Compound  Space group  Case  Method  Remark  Result  observed
PaO(BO3)  C2/m  (010) surface  r²SCAN+rVV10  perhaps lowered by a distortion  specific surface energy 0.4 J m-2  -
Be2CdMgTe4  I-4  -  r²SCAN  -  ΔHf -0.6 eV/atom  -
orthorhombic MgN2Si (010)  -  -  r²SCAN  -  molecular CH4 adsorption energy (DFT, r2SCAN) -0.20 eV  -
Se2Te  C2  -  HSE06  -  theoretical minimum direct band gap 1.25 eV; theoretical energy gap including spin-orbit interaction 1.08 eV  -
Na3Sc8Zr3S16  R3m  -  r²SCAN  -  calculated density 3.40 g/cm³; ΔE vs. competing phases 49 meV/atom; crystal binding energy relative to isolated atoms 5.34 eV/atom; N(EF) 0.21 per eV per atom  -
Hf5N6Rb  P-3m1  -  r²SCAN  -  elongation of the Wulff polyhedron 1; Wulff shape flatness 4.82; dominant facet family's share of the equilibrium crystal shape (ECS) area 73 %; ⟨γ⟩_Wulff 0.78 J m-2; E_f of a 5 nm nanoparticle -1.587 eV/atom; equilibrium crystal shape (ECS) sphericity Ψ 0.61  -
C2Hf5N8Sc5  R-3m  -  r²SCAN  -  average volume per atom 12 A^3/atom  -
orthorhombic InS  -  -  DD-r²SCANH with spin-orbit coupling  -  theoretical Eg 1.8 eV  band gap = 2.07 eV (β, orthorhombic, indirect)
O19Ru6Tl4  R3  -  r²SCAN  -  ΔHf -0.9 eV/atom  -
RbBa2La5Cu10Au2  R-3m  -  r²SCAN  -  ΔHf -0.3 eV/atom  -
Ba3Ru8Sc10  P4/mmm  -  r²SCAN  -  E_surf for the lowest-energy termination of the most easily formed face 0.29 J m-2; Φ (lowest-energy face, lowest-energy termination) 2.30 eV  -
Be5CN2  P63mc  -  G₀W₀@r²SCAN  -  smallest direct bandgap in single-shot GW (G₀W₀) with spin–orbit effects 5.64 eV; theoretical Eg,dir − Eg (G0W0+SOC) 2.33 eV  -